Calculated properties

- trimethylindium on a clean cobalt (0001) surface, coverage 1.19 per nm², reacted: split into InCH3 (on Co) and 2 × CH3 (on Co), 2 In-C bonds opened: r2SCAN+rVV10 shortest In-Co bond length between adsorbate and surface 2.52 Å, shortest C-Co bond length between adsorbate and surface 2.14 Å